DFT results

a-HfO2 with a surface OH coverage of 6.7 per nm², reaction [C4H9S]* + GaMe3 → Me* + [C4H9S]GaMe2 (GaMe3 = trimethylgallium) at a full inhibitor layer of butanethiol (bound by BuSH + OH* → C4H9S* + H2O; 3.3 per nm²), less one molecule per cell,, 1.19 nm² supercell by rev-vdW-DF2//r2SCAN+rVV10 (remark: not checked against measurements; one patch of a glass that a learned potential made) -> ΔE_rxn (separated reactants → separated products) 1.68 eV
clean TiN(100) surface, reaction Mo(cht)(CO)3 → Mo(cht)(CO)2* + CO* (and then CO leaves to the gas; Mo(cht)(CO)3 = tricarbonyl(cycloheptatriene)molybdenum) at a full inhibitor layer of ethanol (bound by EtOH → C2H5O* + ½ H2; 6.7 per nm²), less one molecule per cell,, 1.78 nm² supercell by rev-vdW-DF2//r2SCAN+rVV10 (remark: not checked against measurements) -> reaction energy from the separated reactants to the adsorbed products 0.83 eV, ΔE_rxn (separated reactants → separated products) 1.48 eV
Si(100)-(2×1):Cl with one Cl per dimer atom, reaction Cl* + Si3H8 → SiH3* + SiH2(SiH3)Cl, 1.18 nm² supercell by ωB97M-V//r2SCAN+rVV10 (remark: not checked against measurements; other bonds change too) -> reaction energy from the separated reactants to the adsorbed products -0.65 eV, ΔE_rxn (separated reactants → separated products) -0.30 eV, energy required to desorb the gaseous product 0.35 eV
W (110), bare, reaction W(CO)6 → W(CO)5* + CO* at a full inhibitor layer of (dimethylamino)trimethylsilane (bound by SiMe3(NMe2) → SiC5H14N* + ½ H2; 2.0 per nm²), 1.48 nm² supercell by optB88-vdW//r2SCAN+rVV10 (remark: not checked against measurements; the inhibitors move aside, over an unknown barrier) -> reaction energy from the separated reactants to the adsorbed products -3.23 eV
bare Ir(111), reaction Ru(EtCp)2 → Ru(EtCp)* + EtCp* (Ru(EtCp)2 = bis(ethylcyclopentadienyl)ruthenium) at a full inhibitor layer of (dimethylamino)trimethylsilane (bound by SiMe3(NMe2) → SiC5H14N* + ½ H2; 1.9 per nm²), 1.59 nm² cell by rev-vdW-DF2//r2SCAN+rVV10 (remark: not checked against measurements; the inhibitors move aside, over an unknown barrier) -> reaction energy from the separated reactants to the adsorbed products 1.81 eV
Cu (111), bare, reaction Co(iPr-amd)2 → C16H33CoN4* + H* (by C-H scission; Co(iPr-amd)2 = bis(N,N'-diisopropylacetamidinato)cobalt), 1.48 nm² supercell by RPBE//r2SCAN+rVV10 (remark: not checked against measurements) -> reaction energy from the separated reactants to the adsorbed products 2.21 eV
Si-CH3-terminated amorphous SiO2 (4.1 groups per nm²), reaction Ru(PhEt)(Et-chd) → Ru(PhEt)* + Et-chd (Ru(PhEt)(Et-chd) = (1-ethyl-1,4-cyclohexadiene)(ethylbenzene)ruthenium), 1.45 nm² supercell by r2SCAN+rVV10 (remark: not checked against measurements; may include the release of crowding strain; one patch of a glass that a learned potential made; the slab may have a lower form) -> ΔE_rxn (separated reactants → separated products) 2.41 eV
Mo (110), bare, reaction MoO2Cl2 → MoOCl2* + O* at a full inhibitor layer of hexanethiol (bound by HexSH → C6H13S* + ½ H2; 5.9 per nm²), less one molecule per cell,, 1.54 nm² supercell by optB88-vdW//r2SCAN+rVV10 (remark: not checked against measurements; the inhibitors move aside, over an unknown barrier; the reference layer relaxed to a lower form) -> reaction energy from the separated reactants to the adsorbed products -3.67 eV
bare a-Al2O3, reaction Ru(tmm)(CO)3 → Ru(tmm)(CO)2* + CO (Ru(tmm)(CO)3 = tricarbonyl(trimethylenemethane)ruthenium), 1.11 nm² supercell by ωB97M-V//r2SCAN+rVV10 (remark: not checked against measurements; one patch of a glass that a learned potential made) -> reaction energy from the separated reactants to the adsorbed products -0.21 eV, ΔE_rxn (separated reactants → separated products) -0.04 eV, energy required to desorb the gaseous product 0.17 eV
bare Ru(0001), reaction RuO4 → RuO3* + O* at a full inhibitor layer of 1-octanethiol (bound by OctSH → C8H17S* + ½ H2; 5.7 per nm²), less one molecule per cell,, 1.57 nm² cell by r2SCAN+rVV10 (remark: not checked against measurements; the reference layer relaxed to a lower form) -> reaction energy from the separated reactants to the adsorbed products -4.42 eV
native-oxide model for ruthenium consisting of a disordered RuO2 layer on Ru(0001) with 3.8 OH per square nanometre, reaction C5H7O2* + H* → Hacac at a full inhibitor layer of acetylacetone (enol) (bound by Hacac + OH* → C5H7O2* + H2O; 2.5 per nm²), 1.57 nm² supercell by rev-vdW-DF2//r2SCAN+rVV10 (remark: r2SCAN+rVV10 missed its lab check on layers' densities and losses; its electronic state is in doubt; one patch of a glass that a learned potential made; other bonds change too) -> ΔE_rxn (adsorbed products) 1.78 eV, ΔE_rxn (separated products) 2.65 eV, energy required to desorb the gaseous product 0.87 eV
amorphous Ta2O5 with 4.7 OH per nm², reaction Mo(MeCp)(CO)2(NO) → Mo(MeCp)(CO)(NO)* + CO (Mo(MeCp)(CO)2(NO) = dicarbonyl(methylcyclopentadienyl)(nitrosyl)molybdenum), 1.27 nm² cell by HSE06-D3(BJ)//r2SCAN+rVV10 (remark: not checked against measurements; one patch of a glass that a learned potential made; other bonds change too; the slab has a lower form) -> reaction energy from the separated reactants to the adsorbed products -0.36 eV, ΔE_rxn (separated reactants → separated products) -0.13 eV, energy required to desorb the gaseous product 0.23 eV